gaseous Ir(cod), name: (1,5-cyclooctadiene)iridium by G0W0@ωB97X-D3(BJ)//ωB97X-D3(BJ) (remark: not checked against measurements) → binding energy of occupied level 7 (counted from the highest, with levels of like energy grouped) 8.4 eV, binding energy of occupied level 8 (counted from the highest, with levels of like energy grouped) 8.8 eV, binding energy of occupied level 9 (counted from the highest, with levels of like energy grouped) 9.6 eV, binding energy of occupied level 10 (counted from the highest, with levels of like energy grouped) 9.9 eV, binding energy of occupied level 11 (counted from the highest, with levels of like energy grouped) 10.1 eV, binding energy of occupied level 12 (counted from the highest, with levels of like energy grouped) 11.3 eV
gaseous SiH3(nPr), name: propylsilane by G0W0@ωB97X-D3(BJ)//ωB97X-D3(BJ) → binding energy of occupied level 7 (counted from the highest, with levels of like energy grouped) 14.8 eV, binding energy of occupied level 8 (counted from the highest, with levels of like energy grouped) 16.1 eV, binding energy of occupied level 9 (counted from the highest, with levels of like energy grouped) 17.6 eV, binding energy of occupied level 10 (counted from the highest, with levels of like energy grouped) 19.8 eV
gaseous GeMe2(vinyl), name: dimethyl(vinyl)germanium by G0W0@ωB97X-D3(BJ)//ωB97X-D3(BJ) (remark: not checked against measurements) → binding energy of occupied level 7 (counted from the highest, with levels of like energy grouped) 14.0 eV, binding energy of occupied level 8 (counted from the highest, with levels of like energy grouped) 14.4 eV, binding energy of occupied level 9 (counted from the highest, with levels of like energy grouped) 15.1 eV, binding energy of occupied level 10 (counted from the highest, with levels of like energy grouped) 16.1 eV, binding energy of occupied level 11 (counted from the highest, with levels of like energy grouped) 16.5 eV, binding energy of occupied level 12 (counted from the highest, with levels of like energy grouped) 19.0 eV
gaseous P(NH2)3, name: triaminophosphine by G0W0@ωB97X-D3(BJ)//ωB97X-D3(BJ) → binding energy of occupied level 7 (counted from the highest, with levels of like energy grouped) 16.6 eV, binding energy of occupied level 8 (counted from the highest, with levels of like energy grouped) 17.2 eV, binding energy of occupied level 9 (counted from the highest, with levels of like energy grouped) 19.4 eV
gaseous SiMe, name: methylsilicon by G0W0@ωB97X-D3(BJ)//ωB97X-D3(BJ) (remark: not checked against measurements) → binding energy of occupied level 7 (counted from the highest, with levels of like energy grouped) 15.4 eV, binding energy of occupied level 8 (counted from the highest, with levels of like energy grouped) 22.7 eV
gaseous RhCp(NMe3), name: (cyclopentadienyl)(trimethylamine)rhodium by G0W0@ωB97X-D3(BJ)//ωB97X-D3(BJ) (remark: not checked against measurements) → binding energy of occupied level 7 (counted from the highest, with levels of like energy grouped) 8.4 eV, binding energy of occupied level 8 (counted from the highest, with levels of like energy grouped) 9.1 eV, binding energy of occupied level 9 (counted from the highest, with levels of like energy grouped) 9.6 eV, binding energy of occupied level 10 (counted from the highest, with levels of like energy grouped) 10.7 eV, binding energy of occupied level 11 (counted from the highest, with levels of like energy grouped) 11.0 eV, binding energy of occupied level 12 (counted from the highest, with levels of like energy grouped) 12.3 eV
gaseous Sn(NMe2), name: (dimethylamido)tin by G0W0@ωB97X-D3(BJ)//ωB97X-D3(BJ) (remark: not checked against measurements) → binding energy of occupied level 7 (counted from the highest, with levels of like energy grouped) 13.7 eV, binding energy of occupied level 8 (counted from the highest, with levels of like energy grouped) 13.8 eV, binding energy of occupied level 9 (counted from the highest, with levels of like energy grouped) 15.1 eV, binding energy of occupied level 10 (counted from the highest, with levels of like energy grouped) 15.4 eV, binding energy of occupied level 11 (counted from the highest, with levels of like energy grouped) 16.3 eV, binding energy of occupied level 12 (counted from the highest, with levels of like energy grouped) 20.1 eV
gaseous Ni(MeCp), name: (methylcyclopentadienyl)nickel by G0W0@ωB97X-D3(BJ)//ωB97X-D3(BJ) (remark: not checked against measurements) → binding energy of occupied level 7 (counted from the highest, with levels of like energy grouped) 8.4 eV, binding energy of occupied level 8 (counted from the highest, with levels of like energy grouped) 8.6 eV, binding energy of occupied level 9 (counted from the highest, with levels of like energy grouped) 8.8 eV, binding energy of occupied level 10 (counted from the highest, with levels of like energy grouped) 9.1 eV, binding energy of occupied level 11 (counted from the highest, with levels of like energy grouped) 9.3 eV, binding energy of occupied level 12 (counted from the highest, with levels of like energy grouped) 9.5 eV
gaseous Co(EtCp)2, name: bis(ethylcyclopentadienyl)cobalt by G0W0@ωB97X-D3(BJ)//ωB97X-D3(BJ) (remark: not checked against measurements) → binding energy of occupied level 7 (counted from the highest, with levels of like energy grouped) 8.4 eV, binding energy of occupied level 8 (counted from the highest, with levels of like energy grouped) 8.5 eV, binding energy of occupied level 9 (counted from the highest, with levels of like energy grouped) 8.7 eV, binding energy of occupied level 10 (counted from the highest, with levels of like energy grouped) 8.7 eV, binding energy of occupied level 11 (counted from the highest, with levels of like energy grouped) 8.9 eV, binding energy of occupied level 12 (counted from the highest, with levels of like energy grouped) 9.2 eV
gaseous Ti(NMe2)3, name: tris(dimethylamido)titanium by G0W0@ωB97X-D3(BJ)//ωB97X-D3(BJ) (remark: not checked against measurements) → binding energy of occupied level 7 (counted from the highest, with levels of like energy grouped) 12.9 eV, binding energy of occupied level 8 (counted from the highest, with levels of like energy grouped) 13.6 eV, binding energy of occupied level 9 (counted from the highest, with levels of like energy grouped) 14.8 eV, binding energy of occupied level 10 (counted from the highest, with levels of like energy grouped) 15.2 eV, binding energy of occupied level 11 (counted from the highest, with levels of like energy grouped) 15.9 eV, binding energy of occupied level 12 (counted from the highest, with levels of like energy grouped) 19.6 eV
gaseous W(PF3), name: (trifluorophosphine)tungsten by G0W0@ωB97X-D3(BJ)//ωB97X-D3(BJ) (remark: not checked against measurements; a ground state's spin is unsure) → binding energy of occupied level 7 (counted from the highest, with levels of like energy grouped) 12.7 eV, binding energy of occupied level 8 (counted from the highest, with levels of like energy grouped) 13.1 eV, binding energy of occupied level 9 (counted from the highest, with levels of like energy grouped) 14.9 eV, binding energy of occupied level 10 (counted from the highest, with levels of like energy grouped) 15.4 eV, binding energy of occupied level 11 (counted from the highest, with levels of like energy grouped) 15.6 eV, binding energy of occupied level 12 (counted from the highest, with levels of like energy grouped) 16.5 eV
gaseous Zr(OH), name: hydroxozirconium by G0W0@ωB97X-D3(BJ)//ωB97X-D3(BJ) (remark: not checked against measurements) → binding energy of occupied level 7 (counted from the highest, with levels of like energy grouped) 36.9 eV, binding energy of occupied level 8 (counted from the highest, with levels of like energy grouped) 38.2 eV
gaseous nBuSH, name: 1-butanethiol by G0W0@ωB97X-D3(BJ)//ωB97X-D3(BJ) → binding energy of occupied level 7 (counted from the highest, with levels of like energy grouped) 15.0 eV, binding energy of occupied level 8 (counted from the highest, with levels of like energy grouped) 15.6 eV, binding energy of occupied level 9 (counted from the highest, with levels of like energy grouped) 16.2 eV, binding energy of occupied level 10 (counted from the highest, with levels of like energy grouped) 19.3 eV
gaseous InMe(OAc), name: (acetato)(methyl)indium by G0W0@ωB97X-D3(BJ)//ωB97X-D3(BJ) (remark: not checked against measurements) → binding energy of occupied level 7 (counted from the highest, with levels of like energy grouped) 13.1 eV, binding energy of occupied level 8 (counted from the highest, with levels of like energy grouped) 13.7 eV, binding energy of occupied level 9 (counted from the highest, with levels of like energy grouped) 14.2 eV, binding energy of occupied level 10 (counted from the highest, with levels of like energy grouped) 14.4 eV, binding energy of occupied level 11 (counted from the highest, with levels of like energy grouped) 15.9 eV, binding energy of occupied level 12 (counted from the highest, with levels of like energy grouped) 16.0 eV
gaseous BMe3(PH3), name: trimethyl(phosphine)boron by G0W0@ωB97X-D3(BJ)//ωB97X-D3(BJ) → binding energy of occupied level 7 (counted from the highest, with levels of like energy grouped) 15.1 eV, binding energy of occupied level 8 (counted from the highest, with levels of like energy grouped) 15.4 eV
gaseous SiHFI2, name: fluorodiiodosilane by G0W0@ωB97X-D3(BJ)//ωB97X-D3(BJ) → binding energy of occupied level 7 (counted from the highest, with levels of like energy grouped) 16.4 eV, binding energy of occupied level 8 (counted from the highest, with levels of like energy grouped) 16.6 eV, binding energy of occupied level 9 (counted from the highest, with levels of like energy grouped) 18.9 eV
gaseous TiOBr, name: bromooxotitanium by G0W0@ωB97X-D3(BJ)//ωB97X-D3(BJ) (remark: not checked against measurements) → binding energy of occupied level 7 (counted from the highest, with levels of like energy grouped) 12.0 eV, binding energy of occupied level 8 (counted from the highest, with levels of like energy grouped) 12.3 eV, binding energy of occupied level 9 (counted from the highest, with levels of like energy grouped) 22.8 eV, binding energy of occupied level 10 (counted from the highest, with levels of like energy grouped) 27.1 eV
gaseous W(vinyl)F5, name: pentafluoro(vinyl)tungsten by G0W0@ωB97X-D3(BJ)//ωB97X-D3(BJ) (remark: not checked against measurements) → binding energy of occupied level 7 (counted from the highest, with levels of like energy grouped) 15.8 eV, binding energy of occupied level 8 (counted from the highest, with levels of like energy grouped) 16.3 eV, binding energy of occupied level 9 (counted from the highest, with levels of like energy grouped) 16.5 eV, binding energy of occupied level 10 (counted from the highest, with levels of like energy grouped) 17.3 eV, binding energy of occupied level 11 (counted from the highest, with levels of like energy grouped) 17.6 eV, binding energy of occupied level 12 (counted from the highest, with levels of like energy grouped) 18.2 eV
gaseous RuCl(CO)4, name: tetracarbonylchlororuthenium by G0W0@ωB97X-D3(BJ)//ωB97X-D3(BJ) (remark: not checked against measurements) → binding energy of occupied level 7 (counted from the highest, with levels of like energy grouped) 10.9 eV, binding energy of occupied level 8 (counted from the highest, with levels of like energy grouped) 11.3 eV, binding energy of occupied level 9 (counted from the highest, with levels of like energy grouped) 11.4 eV, binding energy of occupied level 10 (counted from the highest, with levels of like energy grouped) 11.5 eV, binding energy of occupied level 11 (counted from the highest, with levels of like energy grouped) 11.6 eV, binding energy of occupied level 12 (counted from the highest, with levels of like energy grouped) 15.2 eV
gaseous Ta(O)Me, name: methyloxotantalum by G0W0@ωB97X-D3(BJ)//ωB97X-D3(BJ) (remark: not checked against measurements; spin-contaminated) → binding energy of occupied level 7 (counted from the highest, with levels of like energy grouped) 27.2 eV
gaseous HfCl(NMe2)3, name: chlorotris(dimethylamido)hafnium by G0W0@ωB97X-D3(BJ)//ωB97X-D3(BJ) (remark: not checked against measurements) → binding energy of occupied level 7 (counted from the highest, with levels of like energy grouped) 13.9 eV, binding energy of occupied level 8 (counted from the highest, with levels of like energy grouped) 15.1 eV, binding energy of occupied level 9 (counted from the highest, with levels of like energy grouped) 15.6 eV, binding energy of occupied level 10 (counted from the highest, with levels of like energy grouped) 16.1 eV, binding energy of occupied level 11 (counted from the highest, with levels of like energy grouped) 19.9 eV, binding energy of occupied level 12 (counted from the highest, with levels of like energy grouped) 22.9 eV
gaseous Si(iPr)Cl3, name: trichloro(isopropyl)silane by G0W0@ωB97X-D3(BJ)//ωB97X-D3(BJ) → binding energy of occupied level 7 (counted from the highest, with levels of like energy grouped) 13.3 eV, binding energy of occupied level 8 (counted from the highest, with levels of like energy grouped) 14.2 eV, binding energy of occupied level 9 (counted from the highest, with levels of like energy grouped) 14.6 eV, binding energy of occupied level 10 (counted from the highest, with levels of like energy grouped) 15.0 eV, binding energy of occupied level 11 (counted from the highest, with levels of like energy grouped) 15.6 eV, binding energy of occupied level 12 (counted from the highest, with levels of like energy grouped) 16.1 eV
gaseous Rh(hfac)(cod), name: (1,5-cyclooctadiene)(hexafluoroacetylacetonato)rhodium by G0W0@ωB97X-D3(BJ)//ωB97X-D3(BJ) (remark: not checked against measurements) → binding energy of occupied level 7 (counted from the highest, with levels of like energy grouped) 10.1 eV, binding energy of occupied level 8 (counted from the highest, with levels of like energy grouped) 11.3 eV, binding energy of occupied level 9 (counted from the highest, with levels of like energy grouped) 11.8 eV, binding energy of occupied level 10 (counted from the highest, with levels of like energy grouped) 12.0 eV, binding energy of occupied level 11 (counted from the highest, with levels of like energy grouped) 12.7 eV, binding energy of occupied level 12 (counted from the highest, with levels of like energy grouped) 12.9 eV
gaseous AsH2(NHtBu), name: (tert-butylamino)arsine by G0W0@ωB97X-D3(BJ)//ωB97X-D3(BJ) → binding energy of occupied level 7 (counted from the highest, with levels of like energy grouped) 13.3 eV, binding energy of occupied level 8 (counted from the highest, with levels of like energy grouped) 14.1 eV, binding energy of occupied level 9 (counted from the highest, with levels of like energy grouped) 14.4 eV, binding energy of occupied level 10 (counted from the highest, with levels of like energy grouped) 15.3 eV, binding energy of occupied level 11 (counted from the highest, with levels of like energy grouped) 16.1 eV, binding energy of occupied level 12 (counted from the highest, with levels of like energy grouped) 18.3 eV
gaseous Zn(OAc), name: (acetato)zinc by G0W0@ωB97X-D3(BJ)//ωB97X-D3(BJ) (remark: not checked against measurements) → binding energy of occupied level 7 (counted from the highest, with levels of like energy grouped) 13.8 eV, binding energy of occupied level 8 (counted from the highest, with levels of like energy grouped) 14.5 eV, binding energy of occupied level 9 (counted from the highest, with levels of like energy grouped) 15.9 eV, binding energy of occupied level 10 (counted from the highest, with levels of like energy grouped) 15.9 eV, binding energy of occupied level 11 (counted from the highest, with levels of like energy grouped) 16.0 eV, binding energy of occupied level 12 (counted from the highest, with levels of like energy grouped) 17.4 eV
gaseous SiMe2(OEt)2, name: diethoxydimethylsilane by G0W0@ωB97X-D3(BJ)//ωB97X-D3(BJ) → binding energy of occupied level 7 (counted from the highest, with levels of like energy grouped) 13.4 eV, binding energy of occupied level 8 (counted from the highest, with levels of like energy grouped) 13.8 eV, binding energy of occupied level 9 (counted from the highest, with levels of like energy grouped) 14.2 eV, binding energy of occupied level 10 (counted from the highest, with levels of like energy grouped) 14.5 eV, binding energy of occupied level 11 (counted from the highest, with levels of like energy grouped) 14.8 eV, binding energy of occupied level 12 (counted from the highest, with levels of like energy grouped) 15.9 eV
gaseous MoCl2Br, name: bromodichloromolybdenum by G0W0@ωB97X-D3(BJ)//ωB97X-D3(BJ) (remark: not checked against measurements) → binding energy of occupied level 7 (counted from the highest, with levels of like energy grouped) 12.9 eV, binding energy of occupied level 8 (counted from the highest, with levels of like energy grouped) 13.1 eV, binding energy of occupied level 9 (counted from the highest, with levels of like energy grouped) 13.2 eV, binding energy of occupied level 10 (counted from the highest, with levels of like energy grouped) 13.4 eV, binding energy of occupied level 11 (counted from the highest, with levels of like energy grouped) 13.5 eV, binding energy of occupied level 12 (counted from the highest, with levels of like energy grouped) 13.8 eV
gaseous TeF5, name: tellurium pentafluoride by G0W0@ωB97X-D3(BJ)//ωB97X-D3(BJ) (remark: not checked against measurements) → binding energy of occupied level 7 (counted from the highest, with levels of like energy grouped) 18.5 eV, binding energy of occupied level 8 (counted from the highest, with levels of like energy grouped) 18.9 eV, binding energy of occupied level 9 (counted from the highest, with levels of like energy grouped) 19.3 eV, binding energy of occupied level 10 (counted from the highest, with levels of like energy grouped) 23.3 eV, binding energy of occupied level 11 (counted from the highest, with levels of like energy grouped) 23.8 eV, binding energy of occupied level 12 (counted from the highest, with levels of like energy grouped) 37.2 eV
gaseous MnBr(CO)4, name: bromotetracarbonylmanganese by G0W0@ωB97X-D3(BJ)//ωB97X-D3(BJ) (remark: not checked against measurements) → binding energy of occupied level 7 (counted from the highest, with levels of like energy grouped) 15.1 eV, binding energy of occupied level 8 (counted from the highest, with levels of like energy grouped) 15.2 eV, binding energy of occupied level 9 (counted from the highest, with levels of like energy grouped) 15.4 eV, binding energy of occupied level 10 (counted from the highest, with levels of like energy grouped) 16.4 eV, binding energy of occupied level 11 (counted from the highest, with levels of like energy grouped) 16.8 eV, binding energy of occupied level 12 (counted from the highest, with levels of like energy grouped) 17.4 eV
gaseous YH(OMe)2, name: hydridodimethoxoyttrium by G0W0@ωB97X-D3(BJ)//ωB97X-D3(BJ) (remark: not checked against measurements) → binding energy of occupied level 7 (counted from the highest, with levels of like energy grouped) 21.6 eV, binding energy of occupied level 8 (counted from the highest, with levels of like energy grouped) 29.3 eV, binding energy of occupied level 9 (counted from the highest, with levels of like energy grouped) 32.6 eV, binding energy of occupied level 10 (counted from the highest, with levels of like energy grouped) 33.1 eV
gaseous BMe(NH2), name: amido(methyl)boron by G0W0@ωB97X-D3(BJ)//ωB97X-D3(BJ) (remark: not checked against measurements) → binding energy of occupied level 7 (counted from the highest, with levels of like energy grouped) 17.3 eV, binding energy of occupied level 8 (counted from the highest, with levels of like energy grouped) 17.6 eV, binding energy of occupied level 9 (counted from the highest, with levels of like energy grouped) 17.6 eV, binding energy of occupied level 10 (counted from the highest, with levels of like energy grouped) 22.6 eV, binding energy of occupied level 11 (counted from the highest, with levels of like energy grouped) 27.6 eV
gaseous Co(OAc)3, name: tris(acetato)cobalt by G0W0@ωB97X-D3(BJ)//ωB97X-D3(BJ) (remark: not checked against measurements) → binding energy of occupied level 7 (counted from the highest, with levels of like energy grouped) 12.3 eV, binding energy of occupied level 8 (counted from the highest, with levels of like energy grouped) 13.0 eV, binding energy of occupied level 9 (counted from the highest, with levels of like energy grouped) 13.8 eV, binding energy of occupied level 10 (counted from the highest, with levels of like energy grouped) 14.3 eV, binding energy of occupied level 11 (counted from the highest, with levels of like energy grouped) 14.7 eV, binding energy of occupied level 12 (counted from the highest, with levels of like energy grouped) 15.9 eV